Computed values

Crystal, Symmetry, Case, Functional, Remark, Static dielectric constant, experiment
rutile-type ZrO2, -, "biaxial ε∥ = -0.75%, (001) plane", DFT (PBEsol), -, 34.8, unstrained ZrO2 (phase not stated): static permittivity = 25 (approximate value)
SrCd3F8, Pm-3m, at 2 GPa, DFT (PBEsol), -, 7.7, -
sinoite (Si2N2O), -, at 5 GPa, DFT (PBE), -, 6.2, "Si2N2O (Cmc21) at ambient pressure: static permittivity = 4.8 (ceramic, at 10 GHz)"
Ba2ZnWO6, Fm-3m, [110] axis strained uniaxially by +2.4%, DFT (PBEsol), -, 36.1, "unstrained Ba2ZnWO6 (Fm-3m): static permittivity = 28.1 (ceramic, at 8 GHz, sintered at 1340 C)"
InScAl2N4, P3m1, at 9 GPa, r2SCAN meta-GGA, -, 9.9, -
3R-MoS2, R3m, "+1% biaxial strain in the (0001) plane, other dimensions held", PBE+D3(BJ), -, 13.3, "unstrained MoS2 (2H, P63/mmc): static permittivity = 6.28 (along c, infrared reflectivity)"
O3-NaScO2, -, "biaxial ε∥ = -1.5%, (0001) plane", DFT (PBEsol), -, 14.6, -
MgSnO2, I4mm, -, PBE+D3(BJ), -, 9.2, -
SiO2, I4_1/amd, "biaxial ε∥ = +1.5%, (100) plane", DFT (PBEsol), -, 9.4, "unstrained SiO2 (amorphous, vitreous silica): static permittivity = 3.8 (293 K)"
Sr2ZrSnO6, I4/m, -0.8% uniaxial strain along [001], DFT (PBEsol), -, 26.4, -
Ga5AlP6, C222, -2.4% biaxial strain in the (001) plane, r2SCAN meta-GGA, -, 10.9, -
MgCdTe2, P-4m2, -, DFT (PBE), -, 9.9, -
Ba2ScTaO6, Pmm2, "biaxial ε∥ = -1%, (010) plane", DFT (PBEsol), doubtful, 95.6, -
BiTeCl, P6_3mc, "biaxial ε∥ = +1.6%, (0001) plane", PBE+D3(BJ), doubtful, 25.5, -
Cu2GaAlO4, P-3m1, "biaxial ε∥ = -1.2%, (0001) plane", DFT (PBEsol), -, 10.0, -
InAlO3, R3m, -, PBE+D3(BJ), doubtful, 19.5, -